* BN (F-43m), Si on B's site next to a vacancy of N: HSE06 ε(-/2-) − Ev 4.57 eV, Ec − ε(-/2-) 1.23 eV
* rhombohedral Ni2FePdO6(10-11) surface (R3), top layer O, then Fe, O and O: r2SCAN work function Φ 6.45 eV
* monoclinic niobium(IV) bromide(100) surface (C2/m), top layer Br, then Br and 2 Br: r²SCAN+rVV10 surface energy γ 0.14 J/m^2
* monoclinic Cu2ZnSiSe3S(110) surface (Cm), top layer a half-occupied layer of Zn, then Se, from the bulk band edges: r2SCAN EA 3.97 eV
* Ca0.2Sr0.8Ni4O8 (R-3m), random alloy: r²SCAN+U atomic volume 12.6 Å3/atom
* monoclinic EuCl2·2H2O (C2/c): r²SCAN+rVV10 E_hull 0.0 meV atom⁻¹, cohesive energy (E_coh) 3.91 eV per atom, density ρ 3.71 g/cm3
* zinc-blende cadmium(II) telluride, vacant Te site (Vac_Te): r2SCAN metastable ε(+/0) − Ev 0.27 eV
* tetragonal CoCu2Al7 (P4/mnc), dilute Sn solute: r2SCAN (remark: it replaces Al; with a chemical potential of -0.07 eV for the replaced atom) ΔH_sol (elemental solute reference) 0.86 eV